Simulation summary

| formula | system | method | remark | initial-state Zn 1s core-level binding energy shift relative to the Zn average in the defect-free film [eV] | Zn 1s binding energy shift without final-state effects, relative to the same atom in the absence of the defect [eV] |
|---|---|---|---|---|---|
| reduced-density amorphous InGaZnO4 (ρ = 4.75 g cm⁻³) | Zn atom (neighbours O at 1.93, 1.98, 2.04 and 2.09 Å; nearest metal Ga at 2.99 Å; 2.55 Å from the defect) at interstitial H (charge +1; as a hydroxyl; nearest metals Zn at 2.4 Å, In at 2.5 Å, Zn at 2.6 Å, Ga at 3.3 Å and Ga at 3.7 Å) | r2SCAN meta-GGA | not checked against measurements; a learned potential made the glass; without the cell's charged background, about 0.2 eV higher per unit of positive charge; with the core hole its sign may differ | -0.17 | 0.49 |